Simulation summary

HISS gives a near-interface Ga dangling bond (three N neighbours) with an extra F, Si₃N₄ on polar-face GaN (interface 1 (Si₃N₄ on Ga-polar GaN(0001)), 0.6 Å into the GaN) (remark: one site in one model; shallow levels aren't counted; a lower structure may be missing; the passivant also bonds to other atoms; the carrier is trapped on other atoms nearby) a stable charge state at the VBM of GaN of 2 e and a stable charge q at the GaN conduction-band edge Fermi level position of 0.00 e.
HSE06 gives an N vacancy with added F near the interface of Al2O3 on GaN(0001) (4.1 Å into the GaN from interface 1, the Ga face, (0001), of GaN against Al2O3) (remark: one site in one model; shallow levels aren't counted) a stable charge state at the VBM of GaN of 2 e and a stable charge q at the GaN conduction-band edge Fermi level position of 0.00 e.